1. (101) face of alpha-cristobalite SiO2 carrying 4.9 hydroxyls per square nanometre as single silanols, C atom (bonded to H, 2 C and Y; one of 12 alike) of intact adsorbed Y(MeCp)3, surface coverage 0.61 nm⁻²: HSE06 ΔSCF on r2SCAN+rVV10 geometries (remark: its lab check passed, but had no case like this) C 1s XPS binding energy referred to the vacuum level of the surface before adsorption and calibrated to a single measured peak 289.00 eV
2. hydrogen at the symmetric [1-10] tilt boundary Σ3 (112) of fcc copper, interstitial solute, N/A = 6.39 nm⁻²: DFT (r2SCAN) (remark: the solute changed the boundary's structure) smallest distance between an hydrogen atom and any copper atom 1.74 Å, Q_Bader of solute H -0.28 e, solute-induced expansion normal to the boundary (relative to the clean boundary) 0.24 Å
3. bare TiN(100) slab, tetrakis(dimethylamido)hafnium adsorbed on a full inhibitor layer of 3-hexyne (bound by hexyne → C6H9* + ½ H2; 2.8 per nm²), supercell area of 1.78 nm²: optB88-vdW//r2SCAN+rVV10 (remark: not checked against measurements; its electronic state is in doubt) non-dissociative adsorption energy (negative if bound) -0.92 eV
4. single N-for-O substitution in an amorphous oxide with cation composition In:Ga:Zn = 3:2:1, O site with bonds of 1.88 Å to Ga, 1.98 Å to Zn, and 2.36 and 2.58 Å to In before substitution: hybrid DFT (HSE06) (remark: a learned potential made the glass; not checked against measurements, and a related check on crystals missed; a single hole may be bound too weakly; one site in one model) effective correlation energy U -0.25 eV
5. amorphous HfO2 with 6.7 OH per nm², after replacing 5.0 OH per nm² by F, reaction OH(surface) + HF(g) → F(surface) + H2O(g), 1.20 nm² cell: r2SCAN+rVV10 (remark: not checked against measurements; a rebuilt layer, which a real surface needn't reach; one patch of a glass that a learned potential made) ΔE_r averaged over coverage from 0 to this value -0.46 eV, avg. reaction energy, initial coverage 3.3 nm⁻², final coverage as stated -0.30 eV
6. SiH3(NEt2) adsorbed on Ru(0001), with a full layer of H in fcc hollows, 0.99 intact molecules per nm²: rev-vdW-DF2 (remark: not checked against measurements) ΔE_ads (negative means binding) -0.49 eV
7. an N dangling bond (backed by two Si and one Ga) near the interface of Si3N4 on the polar faces of GaN, 1.1 Å into the amorphous Si3N4 from interface 1, the Ga face, (0001), of GaN against Si3N4, total charge 0, reaction: N• + H2 → N-H + H: HISS + transition-state theory with a kT/h prefactor (remark: one path at one site in one model; the released atom ends up bonded, not free; an end point may not be fully relaxed; more than one step, with one saddle converged; not checked against measurements) log10 of the forward rate constant (s⁻¹) from the ZPE-corrected barrier at 125 °C 10.8, log10 of the forward rate constant (s⁻¹) from the ZPE-corrected barrier at 400 °C 11.9
8. rhombohedral Zr3O (space group R-3c), relaxed using the r2SCAN functional: PBEsol + Boltzmann transport with a constant mean free path (remark: the same calculation in r2SCAN missed its lab check; a component's sign depends on the scattering that is assumed; so anisotropic that a polycrystal's value can lie far from the mean) 295 K ordinary Hall coeff. (low field, B along a, − for electrons, + for holes) -8.76 ×10⁻¹⁰ m³/C, low-field ordinary Hall coefficient R_H at 295 K for B ∥ c -4.49 ×10⁻¹⁰ m³/C, directional mean of the ordinary Hall coefficient for ω_cτ ≪ 1 at 295 K (R_H < 0 for electrons) -7.34 ×10⁻¹⁰ m³/C
9. LaRuSi (space group P4/nmm), r2SCAN structure: PBEsol + Boltzmann transport with a constant mean free path (remark: the same calculation in r2SCAN missed its lab check; a component's sign depends on the scattering that is assumed) 295 K ordinary Hall coeff. (low field, B along a, − for electrons, + for holes) 0.428 ×10⁻¹⁰ m³/C, low-field ordinary Hall coefficient R_H at 295 K for B ∥ c 2.90 ×10⁻¹⁰ m³/C, directional mean of the ordinary Hall coefficient for ω_cτ ≪ 1 at 295 K (R_H < 0 for electrons) 1.25 ×10⁻¹⁰ m³/C
10. a free-standing (001) film of 2 cation layers cut from tetragonal (P42/nmc) Hf0.5Zr0.5O2, indexed on a 3.6 × 3.6 × 5.2 Å cell, Hf and Zr in alternate planes, with 2 × (O replaced by 2 F) on each face per 26 Å² cell: one-shot HSE06 on r2SCAN+rVV10 orbitals and geometries (remark: not checked against measurements; the film left that phase as it relaxed, and what it became depends on the search) surface excess energy per unit area, averaged over the top and bottom surfaces and referenced to the crystal and free HF and H2O at 0 K -1.355 J/m^2, excess energy over the bulk monoclinic (P21/c) polymorph and free HF and H2O molecules at 0 K -958.6 meV per cation
11. H2(ads) + F(ads) → HF(ads) + H(ads) on Al/Ir-terminated IrAl(110): rev-vdW-DF2 (remark: not checked against measurements) reaction energy E_rxn, non-interacting separate adsorbates -0.22 eV
12. tin-doped HfO2, monoclinic P21/c polymorph, 12.5% cation-site doping, zero external stress, random alloy modelled by one Hf28Sn4O64 SQS: HSE06 on r2SCAN+rVV10 geometries (remark: not checked against measurements) energy relative to the polar orthorhombic Pca2_1 phase -59.9 meV per formula unit
13. single N-for-O substitution in an amorphous oxide with cation composition In:Ga:Zn = 1:1:2, host O site with Ga/Zn/Zn/In neighbours originally at 1.92/1.94/2.03/2.20 Å, E_F at CB minimum, w.r.t. ½N2 and ½O2: DD-PBE0 (remark: a learned potential made the glass; not checked against measurements, and a related check on crystals missed; a single hole may be bound too weakly; one site in one model) formation energy of the defect in the 0 charge state 4.99 eV
14. OH-terminated amorphous TiO2 (4.1 OH nm⁻²), reaction O-H* + MoCl5 → O-MoCl4* + HCl at a full inhibitor layer of butanethiol (bound by BuSH + OH* → C4H9S* + H2O; 2.7 per nm²), supercell area of 1.46 nm²: rev-vdW-DF2//r2SCAN+rVV10 (remark: not checked against measurements; a lower path may exist; an unconfirmed saddle; one patch of a glass that a learned potential made) energy of the transition state with respect to the separated reactants -0.07 eV, transition-state energy relative to the adsorbed state 1.38 eV, shift of the transition-state energy by the inhibitor, inhibited less uninhibited surface, each at its best site 0.64 eV
15. layered hexagonal (held flat) GaN with Sc on 12.5% of the cation sites, stress-free, one quasi-random Ga42Sc6N48 cell: DFT (LDA) (remark: not checked against measurements) relative energy (wurtzite phase = 0) 363.3 meV per formula unit
16. initially bare ZrO2(-111) (monoclinic phase), 10.5 O/nm² exchanged, 2 F in for every O out, removal of one surface atom as ZrF4(g), cell area 1.33 nm²: HSE06//r2SCAN+rVV10 (remark: not checked against measurements; a rebuilt layer, which a real surface needn't reach; an upper bound) E_rem, lowest value among the sites found, any ligands sourced from the surface 1.36 eV
17. dissociative ionization of gaseous TaCl2Br3 into TaCl2Br2 + Br⁺ + 2 e⁻ by electron impact: B2GP-PLYP-D3(BJ)//ωB97X-D3(BJ) (remark: not checked against measurements) thermodynamic threshold (T = 0 K) 14.74 eV
18. wurtzite Ga0.75Sc0.25N with compensating vacancies on 2.08% of the cation sites and compensating vacancies on 2.08% of the N sites, stress-free, one quasi-random Ga35Sc12N47 cell: r2SCAN+rVV10 average Bader charge of Ga 1.64 e, average Bader charge of Sc 1.89 e, average Bader charge of N -1.71 e
19. gaseous Ti(OMe)4, name: tetramethoxotitanium: ωB97M-V//ωB97X-D3(BJ) (remark: not checked against measurements) IE_v 9.78 eV, AIE 8.85 eV, adiabatic electron affinity (AEA) 0.50 eV, VDE (anion) 1.36 eV
20. ThCr2Si2-type YIr2Si2, monocrystalline with (100) top facet, current flow in the plane of that facet and normal to [010], zero surface specularity: r2SCAN + a Boltzmann size-effect model (remark: not checked against measurements; its bulk resistivity comes from a calculation that missed its lab check) resistivity of a 5 nm wide square wire at 295 K 28.2 micro-ohm cm, resistivity of a 10 nm wide square wire at 295 K 19.6 micro-ohm cm, resistivity of a 20 nm wide square wire at 295 K 15.3 micro-ohm cm
21. diamond cubic silicon, W_i diffusion, path: the lowest for long-range travel, charge 0: DFT (r2SCAN) (remark: a change of spin could lower the barrier; this method missed its lab check) activation volume for migration (positive when the barrier increases with pressure) 16.2 Å3, strain derivative of the migration barrier for biaxial strain in the (001) plane (tensile positive), minimum over orientations -137 meV/%, highest slope of migration energy vs. tensile biaxial strain in the (001) plane among hop orientations -99 meV/%, (∂E_m/∂ε)_min over orientations, uniaxial stress along [110], tension positive -80 meV/%, max. dE_m/dε over orientations (uniaxial stress ∥ [110], tensile ε > 0) -12 meV/%
22. amorphous InGaZnO4 (cooled at 270 K/ps), O atom (bonded to 2 Ga and 2 Zn; 3.21 Å from the defect) at an O vacancy holding one H (charge +1; as H on metal; the missing O was bonded to 2 In and 2 Zn; nearest metals Zn at 1.8 Å, Zn at 1.8 Å, In at 2.6 Å, In at 2.7 Å and Ga at 2.8 Å): DFT (r2SCAN) (remark: such values missed their lab check; a learned potential made the glass) NQCC C_Q for ¹⁷O -2.28 MHz, electric-field-gradient (EFG) asymmetry η 0.46
23. wurtzite AlN with Sc on 8.33% of the cation sites, (0001) film at +1% biaxial strain, one quasi-random Al44Sc4N48 cell: DFT (r2SCAN) (remark: the same calculation in HSE06 missed its lab check) calculated bandgap energy (counting any defect levels) 4.52 eV
24. amorphous In-Ga-Zn-O (In:Ga:Zn = 2:2:1), O atom (bonded to 1 In, 1 Ga and 1 Zn at 1.86 to 2.11 Å), pristine structure from quench run 2: LAK on r2SCAN geometries (remark: such values missed their lab check; a learned potential made the glass) NQCC C_Q for ¹⁷O 4.56 MHz